First-principles data

Li2Cd2O3 (space group C2/m) was studied in r²SCAN, where its bulk modulus K equals 74 GPa.

YScZn (space group P4/nmm) was studied in r²SCAN, where its bulk modulus K equals 61 GPa.

Hg15Cd16OsO16Se16 (space group P1) was studied in r²SCAN, where its bulk modulus K equals 57 GPa.

Within r2SCAN+rVV10, BaSrGdNbO6 (space group P21) is found to have a bulk modulus K of 144 GPa.